Compound; Symmetry; System; Method; Average distance d_avg from Ga to the 12 nearest atoms [Å]
Hf2Ti2In2AlGa; Pmm2; 2 + 2 superlattice; r2SCAN meta-GGA; 2.888